DFT results

Crystal  Symmetry  Case  Method  Substitution energy [eV]
triclinic W2RuSe4  P-1, triclinic  phosphorus incorporated on the selenium sublattice (site 3 of 4), on 1 of 16 sublattice sites  GGA-PBEsol  1.35